{"formula": "monoclinic YFe₂O₄", "sg": "P2/m", "case": "gallium substituting for iron (Ga_Fe), 1 of 8 replaced", "xc": "r²SCAN+rVV10", "remark": "doubtful: the moment doesn't fit the electron count, so bands are partly filled on this k-mesh", "total spin moment per cell [μB]": 4.853, "largest local magnetic moment (spin contribution) [μB]": 3.702}
{"formula": "BaCa2Br6", "sg": "P-31m", "case": "neutral Br vacancy, 27-atom cell", "xc": "DD-RSH-CAM", "calculated width of the largest electronic gap close to EF [eV]": 4.279, "calculated electronic gap between occupied and empty levels [eV]": 2.291, "total spin moment per cell [μB]": 1, "largest local magnetic moment (spin contribution) [μB]": 0.031}
{"formula": "monoclinic yttrium zirconate", "sg": "C2/m", "xc": "GGA-PBEsol", "remark": "doubtful", "mh* (harmonic average over directions) [m_0]": 1.773}
{"formula": "Zr5Ge3", "sg": "P63/mcm", "case": "Ta substituting for Zr (15-fold site), 1 in 20", "xc": "r²SCAN", "substitutional energy [eV]": 1.41}
{"formula": "hexagonal CaCu₂Ge", "sg": "P6₃/mmc", "case": "neutral boron interstitial defect (Bᵢ), 32-atom supercell, referenced to the pure elements", "xc": "rev-vdW-DF2", "remark": "doubtful: it includes the strain energy of another functional's geometry", "E_f [eV]": 1.31}
{"formula": "triclinic GaAlSTeSe", "sg": "P1", "xc": "B3LYP", "remark": "doubtful: it includes the strain energy of another functional's geometry", "ΔH_mix relative to GaAlSSe₂ (Cc) and GaAlSTe₂ (Cc) [meV/atom]": 8.971}
{"formula": "rhombohedral Mg₂AgO₆I", "sg": "R3", "xc": "HSE", "calculated electronic gap between occupied and empty levels [eV]": 2.325}
{"formula": "tetragonal BaCaZn", "sg": "P4/nmm", "case": "(110) facet, 10.9 Å thick film", "xc": "r²SCAN+SOC", "remark": "doubtful: it includes the strain energy of another functional's geometry", "surface energy γ [J/m²]": 0.46}